Calculated properties

DFT (r2SCAN) run on CdZnSeTe (010) [Cc], thickness t = 12.9 Å finished: E_vac − E_VBM = 5.7 eV
DFT (r2SCAN) run on γ-TiAl [P4/mmm], Ge substituting for Al, 1 in 16 finished: mean density of states in a window of roughly ±0.4 eV centred on E_F = 0.772 states/eV per atom
hybrid DFT (HSE06) run on SnGeSi₄ (100) [I-4m2], hydrogen-terminated film, 6.0 Å thick finished: calculated minimum direct band gap = 1.704 eV, γ (relative to bulk and molecular H₂) = 0.158 J/m²
DFT (r2SCAN) run on EuMg2Si2 [Fmmm] finished: average volume per atom = 21 Å³ per atom